Computed values

Q: What does HSE06-D3(BJ)//r2SCAN+rVV10 with a CCSD(T) cluster correction give for the reaction CH3(g) + H* → CH4(g) (abstraction by a radical) at a surface Si atom on 2×1-reconstructed silicon (001) surface passivated with hydrogen (calculated in a cell of 2.36 square nanometers) (remark: r2SCAN+rVV10 missed its lab check on barriers)?
A: The activation energy from the adsorbed state is 0.23 eV, the saddle-point energy relative to the reactant asymptote is 0.08 eV, the reverse energy barrier from the product state before desorption is 1.44 eV and the largest energy rise from any state to any later state along the reaction coordinate, including product desorption is 0.23 eV.

Q: What does rev-vdW-DF2//r2SCAN+rVV10 give for the reaction Cr(CO)6 → Cr(CO)5* + CO (neutral ligand's displacement) on α-cristobalite SiO2(101) with 4.9 single silanols per nm² (1.63 nm² cell) (remark: not checked against measurements)?
A: The activation energy from the adsorbed state is 1.67 eV, the ΔE_TS with reactants at infinite separation as reference is 1.26 eV, the energy barrier of the reverse surface reaction, from adsorbed products is 0.60 eV and the overall barrier height, largest energy difference between any state and a later, higher one, counting desorption is 1.67 eV.

Q: What does rev-vdW-DF2 on r2SCAN+rVV10 geometries give for the reaction Ta-N + NH3 → Ta-NH2 + H-N of one molecule with one Ta-N bond in amorphous Ta₃N₅ network (at the bond with the lowest TS energy found) (remark: barely checked against measurements; a learned potential made the glass; probably about 0.2 eV too low, to judge by coupled cluster on molecules; the search is unsure in glasses with a metal; the molecule may have easier ways to react; the attacked bond doesn't fully break; includes the molecule's move from another atom, where it may react more easily)?
A: The barrier height from the molecule's lowest-energy configuration adjacent to the bond is 0.54 eV.

Task: estimate the rev-vdW-DF2//r2SCAN+rVV10 result for the reaction SiH4(g) + NH2* → NH(SiH3)* + H2(g) (exchange with a surface group; the molecule's Si atom gives one of its own H atoms to the leaving group, and takes the surface's) at a surface Ga atom on otherwise clean GaN(10-10) (a neighbouring N bears H, 1.32 nm² cell) (remark: not checked against measurements; a higher saddle may lie on the way; the reference surface relaxed to a lower form; the saddle covers only a later part of the step; the surface rearranged as it relaxed).
Answer: ΔE‡ (from the start of the path) 2.37 eV and ΔE_TS with reactants at infinite separation as reference 0.36 eV